* Al(C2H5)2(dmap) adsorbed on Al/Ni-terminated NiAl(110), dmap: 1-dimethylamino-2-propoxide: rev-vdW-DF2 d_Al–O of the adsorbed species 1.92 angstrom, d_C–O of the adsorbed species 1.45 angstrom, d_max(C-N) within the adsorbate 1.50 angstrom